| Crystal | Space group | Case | Theory | Result |
|---|---|---|---|---|
| Zn4OS3 | P-43m, cubic | holes | HSE06 with spin–orbit coupling | Seebeck coefficient at 600 K (doping 1e+18 per cm³) 720 μV/K; Seebeck coefficient at 600 K (doping 1e+19 per cm³) 522 μV/K; Seebeck coefficient at 600 K (doping 1e+20 per cm³) 328 μV/K; Seebeck coefficient at 600 K (doping 1e+21 per cm³) 157 μV/K |
| cubic perovskite strontium metasilicate | - | n-type carriers | HSE06 with spin–orbit coupling | Seebeck coefficient at 600 K (doping 1e+18 per cm³) -442 μV/K; Seebeck coefficient at 600 K (doping 1e+19 per cm³) -248 μV/K; Seebeck coefficient at 600 K (doping 1e+20 per cm³) -90 μV/K |